Calculated properties

r2SCAN gives SrLaRh2O6 (space group Imm2) a volume magnetization μ_0M of 0.095 T and a spin polarization of the density of states at the Fermi level of -97 %.
r2SCAN predicts that Zr5PdZn4 (space group P4/mmm) has a volume magnetization μ_0M of 0.051 T and a spin polarization of the density of states at the Fermi level of 2 %.
r2SCAN predicts that Ba2PdScO6 (space group Fm-3m) has a volume magnetization μ_0M of 0.086 T and a spin polarization of the density of states at the Fermi level of -98 %.
r2SCAN gives ScNiRhAu (space group Pmmm) a volume magnetization μ_0M of 0.11 T and a spin polarization of the density of states at the Fermi level of -66 %.
r2SCAN+U gives Tl3PuF7 (space group Cm) a volume magnetization μ_0M of 0.21 T.
r2SCAN+U predicts that Li2SrNpBr8 (space group P-1) has a volume magnetization μ_0M of 0.086 T.
r2SCAN predicts that V2Pd8Ag (space group C2/m) has a volume magnetization μ_0M of 0.26 T and a spin polarization of the density of states at the Fermi level of 42 %.
r2SCAN predicts that BaCa4Zn (space group P4/mmm) has a volume magnetization μ_0M of 0.004 T and a spin polarization of the density of states at the Fermi level of -7 %.
r2SCAN predicts that Sc2Ni15Ir2 (space group R-3m) has a volume magnetization μ_0M of 0.48 T and a spin polarization of the density of states at the Fermi level of -58 %.
r2SCAN+rVV10 predicts that Ba3GaAs (space group C2/m) has a volume magnetization μ_0M of 0.001 T and a spin polarization of the density of states at the Fermi level of -64 %.
r2SCAN+rVV10 predicts that AgCr2Te4 (space group Fd-3m) has a volume magnetization μ_0M of 0.35 T and a spin polarization of the density of states at the Fermi level of 25 %.
r2SCAN gives FeRhPtZn (space group F-43m) a volume magnetization μ_0M of 0.92 T and a spin polarization of the density of states at the Fermi level of -70 %.
r2SCAN+U predicts that CrAm2TaO6 (space group C2/m) has a volume magnetization μ_0M of 1.05 T and a spin polarization of the density of states at the Fermi level of 100 %.
r2SCAN gives Zr2CoGa3 (space group P6_3/mmc) a volume magnetization μ_0M of 0.30 T and a spin polarization of the density of states at the Fermi level of -25 %.
r2SCAN+U gives Tl3PuBr6 (space group P2_1/c) a volume magnetization μ_0M of 0.16 T.
r2SCAN gives CaFeSn3 (space group I4mm) a volume magnetization μ_0M of 0.17 T and a spin polarization of the density of states at the Fermi level of -33 %.